First-principles data

formula	system	method	remark	result
gas-phase release of a singly charged bromine cation from CHBr⁺ to form CH	-	ωB97M-V//ωB97X-D3(BJ)	not checked against measurements	0 K dissociation energy 6.03 eV
H at a subsurface interstitial site of Rh(111)	1.8 H nm⁻², minimum-energy subsurface site no deeper than 2.15 Å	rev-vdW-DF2	this method missed its lab check on pure metals	dissolution energy of hydrogen (reference: 0.5 H2 gas, negative means exothermic) 0.23 eV; energy relative to the H adatom 0.76 eV
V-doped m-ZrO2 (space group P21/c), 12.5% V and 3.12% charge-compensating vacancies on the cation sites	zero stress, one Zr27V4O64 special quasirandom structure (SQS)	DFT (LDA)	-	mean strain-clamped static permittivity, electronic plus ionic 21.3; lowest principal low-frequency permittivity at constant strain, electronic plus ionic 17.6; intermediate principal value of the clamped static dielectric tensor 22.5; maximum principal static dielectric constant, strain-clamped 23.7
GaAs	titanium dopant on a gallium site, defect charge of +1	DFT-r2SCAN	-	Ti–As distance to the 4 nearest As neighbors 2.48 Å; longitudinal force constant Φ_L(Ti–As) for the 4 As atoms nearest to Ti 7.4 eV/Å²
bare Pt(111) slab	one impact of a neutral 14.3 eV Xe atom, incident axis tilted 45° from the surface normal, two top-layer Pt atoms 1.08 and 1.87 Å off axis, slab T = 0 K, at the time step of largest force on the projectile	r²SCAN+rVV10 on r²SCAN geometries	not checked against measurements; one trajectory, not a mean	P.E. w.r.t. the resting slab and a non-interacting projectile 5.75 eV
Cl-covered Ge(111)	reaction H(g) + Cl* → HCl(g) (abstraction by a radical) at a surface Ge atom, 1.25 nm² cell	RPBE//r²SCAN+rVV10	not checked against measurements	energy of adsorption before reaction, with negative values for bound states 0.02 eV; reaction energy after desorption of the gaseous product, relative to the separated reactants -1.37 eV; ΔE_rxn from the separated reactants to the adsorbed products, prior to desorption -1.29 eV; product desorption energy -0.07 eV
Pbcn-phase Hf0.5Zr0.5O2 with Bi substituting 12.5% of the cations, compensated by O vacancies at 3.12% of O sites	zero stress, one Hf14Zr14Bi4O62 special quasirandom structure (SQS)	DFT-PBEsol	not checked against measurements	smallest pseudocubic lattice constant 5.009 Å; second-longest pseudocubic lattice parameter 5.222 Å; longest pseudocubic lattice constant 5.669 Å
D022 Al3Ti(112) / 7.3 O atoms per nm² / D022 Al3Ti(112) junction	bottom-to-top order, close-packed directions parallel, both leads aligned	r²SCAN + Landauer transport	this method missed its lab check on sharp joins of pure metals; an idealized interface; it has moments that may be an artifact; a lower structure may exist	spin-up resistance-area product 3.62 fΩ m²; specific resistance of the spin-down channel 3.62 fΩ m²
EtSH adsorbed on amorphous Al2O3 with 7.2 OH per nm²	0.90 intact molecules per nm²	r²SCAN+rVV10	one small patch, and a learned potential made the glass; the surface is metastable, as it has a lower form	energy cost of deforming the surface to its adsorbed geometry 0.27 eV; adsorbate contribution to the deformation energy 0.03 eV; ΔE_int of the deformed adsorbate and slab -1.15 eV; non-local van der Waals contribution to the adsorption energy -0.29 eV
SiH3N(CH3)2 on Ni/Si-terminated NiSi(111) with 1.7 preadsorbed CH2CHCH2 per nm²	slab cell with a surface area of 1.16 nm²	rev-vdW-DF2	an adsorbed state may be short-lived	longest Si-H bond length in the adsorbate 1.80 Å
Zr-doped wurtzite Al0.75Sc0.25N with Zr on 6.25% of cation sites and charge-compensating vacancies on 2.08% of cation sites	film orientation (0001), +3% biaxial strain, Al32Sc12Zr3N48 simulation cell, one quasi-random structure	r²SCAN+rVV10	-	mean Born effective charge of nitrogen at right angles to the c axis -2.76 e; mean c-axis Born effective charge of N -3.10 e
gas-phase dissociation TaEtCl4⁺ → TaCl4 + C2H5⁺	-	ωB97M-V//ωB97X-D3(BJ)	not checked against measurements	0 K dissociation energy 1.43 eV